Calculated properties

r²SCAN+U predicts that Mn2OF3 in Cmcm has a magnetic moment per atom of 1.50 μB/atom. DFT (r2SCAN) gives VMo5Cr4 in P4/mmm a magnetic moment per atom of 0.10 μB/atom.